Calculated properties

Task: estimate the r²SCAN+rVV10//rev-vdW-DF2 result for AlF_ads → Al_ads + F_ads on the (111) surface of iridium (remark: this method puts whole depositions too far uphill).
Answer: surface reaction energy ΔE, each adsorbate in its own cell 2.42 eV

Q: What does r²SCAN+rVV10 give for the etch step *MoOCl2 + *Cl → MoOCl3(g) (the Mo is an adatom, and takes Cl from the terrace) on Mo(110) with 3.6 Cl per nm² on its terrace (1.12 nm² cell) (remark: not checked against measurements; a structure isn't fully relaxed)?
A: The reaction energy, final state the adsorbed product in its most stable form found is 0.54 eV.